Calculated properties

Compound; Space group; System; Theory; Remark; Result
Si; -; Au(Si)-Bi(Si) associate, charge +1, spin 3/2, about C3v symmetry, nucleus: Si with 4 Si at 2.35 to 2.36 Å, 5.69 Å from the atom with the most spin, mean of 3 alike; DD-PBE0 on HSE06 geometries; the ground state is unsure; N↑ − N↓ in the atom's Voronoi cell 0.039 electrons
InP; -; V(In)-H(i) associate, charge -1, spin 1/2, about Cs symmetry, nucleus: In with 4 P at 2.55 to 2.57 Å, 2.56 Å from the atom with the most spin; PBEsol on HSE06 geometries; -; N↑ − N↓ in the atom's Voronoi cell 0.004 electrons
ZrSiO4; I41/amd; N on O's site next to P on Si's site, charge +1, spin 1/2, about Cs symmetry, nucleus: P with 3 O at 1.54 Å and 1 N at 1.63 Å, part of the defect, 1.63 Å from the atom with the most spin; DD-PBE0 on HSE06 geometries; -; N↑ − N↓ in the atom's Voronoi cell 0.014 electrons
sapphire (Al2O3); -; Si(Al)-Zr(Al) associate, charge -1, spin 1/2, about C1 symmetry, nucleus: Zr with 6 O at 2.10 to 2.23 Å, part of the defect and with the most spin; HSE06; this charge is never the stable one; "N↑ − N↓ in the atom's Voronoi cell 0.633 electrons; l = 0 projected spin population in the atom's PAW sphere 0.051 electrons; local p-channel spin population (PAW-sphere projection) -0.001 electrons; d-projected spin magnetization within the atom's PAW sphere 0.484 electrons"
sinoite (Si2N2O); -; point defect Cr(Si), charge +1, spin 1/2, about C1 symmetry, nucleus: Cr with 1 O at 1.70 Å and 3 N at 1.75 to 1.77 Å, part of the defect and with the most spin; HSE06; -; "N↑ − N↓ in the atom's Voronoi cell 1.124 electrons; l = 0 projected spin population in the atom's PAW sphere 0.011 electrons; local p-channel spin population (PAW-sphere projection) 0.009 electrons; d-projected spin magnetization within the atom's PAW sphere 1.111 electrons"
beta-Si3N4; -; Hf(Si)-Si(N) associate, charge -2, spin 1/2, on the N site with 3 Si at a mean 1.74 Å, about C1 symmetry, nucleus: Si with 4 N at 1.70 to 1.75 Å, 5.11 Å from the atom with the most spin; PBEsol on HSE06 geometries; -; N↑ − N↓ in the atom's Voronoi cell 0.011 electrons
baddeleyite-type HfO2; -; Zr(Hf)-V(O) associate, charge -1, spin 1/2, on the O site with 4 Hf at a mean 2.20 Å, about C1 symmetry, nucleus: Hf with 6 O at 2.08 to 2.21 Å, 3.27 Å from the atom with the most spin; HSE06; -; "N↑ − N↓ in the atom's Voronoi cell 0.119 electrons; local p-channel spin population (PAW-sphere projection) 0.002 electrons; d-projected spin magnetization within the atom's PAW sphere 0.084 electrons"
4H-SiC; -; F(C)-Sc(Si) associate, 4H polytype, charge +1, spin 1/2, on the hexagonal site of C and the quasi-cubic site of Si, about Cs symmetry, nucleus: Si with 4 C at 1.87 to 1.90 Å, 2.92 Å from the atom with the most spin, mean of 2 alike; HSE06; -; "N↑ − N↓ in the atom's Voronoi cell 0.018 electrons; l = 0 projected spin population in the atom's PAW sphere 0.003 electrons; local p-channel spin population (PAW-sphere projection) 0.005 electrons; d-projected spin magnetization within the atom's PAW sphere 0.004 electrons"
rutile TiO2; -; point defect Hg(Ti), charge -1, spin 1/2, about Ci symmetry, nucleus: Hg with 6 O at 2.11 to 2.31 Å, part of the defect and with the most spin; r2SCAN on HSE06 geometries; this charge is never the stable one; N↑ − N↓ in the atom's Voronoi cell 0.234 electrons
alpha-quartz SiO2; P3221; N(O)-Li(i) associate, charge +1, spin 1/2, about C1 symmetry, nucleus: Si with 3 O at 1.60 to 1.61 Å and 1 N at 1.73 Å, 1.73 Å from the atom with the most spin; PBEsol on HSE06 geometries; -; N↑ − N↓ in the atom's Voronoi cell 0.002 electrons
zinc blende SiGe; -; point defect Ni(Si), an ordered alloy, charge +1, spin 1/2, about C3v symmetry, nucleus: Ge with 4 Si at 2.40 Å, 6.04 Å from the atom with the most spin, mean of 3 alike; PBEsol on HSE06 geometries; sensitive to the k-mesh; N↑ − N↓ in the atom's Voronoi cell 0.023 electrons
beta-Ga2O3; C2/m; Hf on Ga's site next to Li on Ga's site, charge +1, spin 1, on the Ga site with 4 O at a mean 1.84 Å and the Ga site with 6 O at a mean 2.00 Å, about C1 symmetry, nucleus: Hf with 6 O at 2.02 to 2.15 Å, part of the defect, 4.85 Å from the atom with the most spin; HSE06; -; N↑ − N↓ in the atom's Voronoi cell 0.000 electrons
monoclinic ZrO2; -; point defect Mo(Zr), charge -1, spin 3/2, about C1 symmetry, nucleus: Zr with 7 O at 2.06 to 2.27 Å, 3.18 Å from the atom with the most spin; DD-PBE0 on HSE06 geometries; -; N↑ − N↓ in the atom's Voronoi cell 0.004 electrons
GaAs; -; Ga(As)-N(As) associate, charge -1, spin 1/2, about C1 symmetry, nucleus: Ga with 1 N at 2.07 Å, 1 Ga at 2.43 Å and 2 As at 2.56 to 2.59 Å, 2.43 Å from the atom with the most spin; HSE06; -; "N↑ − N↓ in the atom's Voronoi cell 0.031 electrons; l = 0 projected spin population in the atom's PAW sphere 0.005 electrons; local p-channel spin population (PAW-sphere projection) 0.021 electrons; d-projected spin magnetization within the atom's PAW sphere 0.004 electrons"
Ge; -; vanadium interstitial defect, at the measured lattice, charge +1, spin 2, about Td symmetry, nucleus: Ge with 4 Ge at 2.43 to 2.51 Å and 1 V at 2.57 Å, 2.57 Å from the atom with the most spin, mean of 4 alike; r2SCAN on HSE06 geometries; a mean over unlike nuclei or directions; N↑ − N↓ in the atom's Voronoi cell 0.056 electrons
zinc-blende GaP; F-43m; Ga on P's site, charge -1, spin 1/2, about Cs symmetry, nucleus: P with 4 Ga at 2.36 to 2.37 Å, 3.9 Å from the atom with the most spin, mean of 2 alike; PBEsol on HSE06 geometries; -; N↑ − N↓ in the atom's Voronoi cell 0.053 electrons
hexagonal BN; -; O(N)-O(N) associate, at the measured lattice, charge -1, spin 1/2, about C1 symmetry, nucleus: B with 1 O at 1.41 Å, 1 N at 1.58 Å and 1 B at 1.63 Å, with the most spin; r2SCAN on HSE06 geometries; -; N↑ − N↓ in the atom's Voronoi cell 0.295 electrons
C; Fd-3m; S on C's site, charge -1, spin 1/2, about C2v symmetry, nucleus: C with 4 C at 1.53 to 1.58 Å, 2.67 Å from the atom with the most spin, mean of 2 alike; r2SCAN on HSE06 geometries; probably depends on the cell's size; N↑ − N↓ in the atom's Voronoi cell 0.014 electrons
InGaZnO4; P2/m, #10; substitutional Tc on the Ga site, Ga and Zn ordered in rows, charge 0, spin 2, about Cs symmetry, nucleus: Tc with 5 O at 2.00 to 2.20 Å, part of the defect and with the most spin; r2SCAN on HSE06 geometries; -; N↑ − N↓ in the atom's Voronoi cell 3.143 electrons
rutile SnO2; P42/mnm; N(O)-Zn(Sn) associate, charge 0, spin 1/2, about C1 symmetry, nucleus: Sn with 6 O at 2.00 to 2.09 Å, 4.67 Å from the atom with the most spin; HSE06; -; N↑ − N↓ in the atom's Voronoi cell 0.000 electrons
HfZrO4; Pc; C(O)-C(O) associate, polar orthorhombic phase, Hf and Zr in alternate (001) planes, charge -1, spin 1/2, on the O site with 2 Hf and 2 Zr at a mean 2.19 Å and the O site with 2 Hf and 2 Zr at a mean 2.19 Å, about C1 symmetry, nucleus: Hf with 6 O at 2.04 to 2.42 Å and 1 C at 2.56 Å, 2.56 Å from the atom with the most spin; HSE06; this charge is never the stable one; "N↑ − N↓ in the atom's Voronoi cell 0.056 electrons; l = 0 projected spin population in the atom's PAW sphere 0.001 electrons; local p-channel spin population (PAW-sphere projection) 0.004 electrons; d-projected spin magnetization within the atom's PAW sphere 0.039 electrons"
hexagonal La2O3; P-3m1; N on O's site next to interstitial H, charge +1, spin 1/2, on the O site with 6 La at a mean 2.73 Å, about C1 symmetry, nucleus: La with 6 O at 2.27 to 2.69 Å, 1 H at 2.52 Å and 1 N at 2.92 Å, 2.92 Å from the atom with the most spin; r2SCAN on HSE06 geometries; this charge is never the stable one; N↑ − N↓ in the atom's Voronoi cell 0.009 electrons
wurtzite GaN; P63mc; Al on Ga's site next to Mn on Ga's site, charge 0, spin 2, about Cs symmetry, nucleus: Mn with 4 N at 1.95 to 2.02 Å, part of the defect and with the most spin; PBEsol on HSE06 geometries; -; N↑ − N↓ in the atom's Voronoi cell 3.555 electrons
AlN; -; Hf(Al)-H(i) associate, charge +1, spin 1/2, about Cs symmetry, nucleus: Al with 4 N at 1.88 to 1.90 Å, 3.63 Å from the atom with the most spin; DD-PBE0 on HSE06 geometries; this charge is never the stable one; N↑ − N↓ in the atom's Voronoi cell 0.004 electrons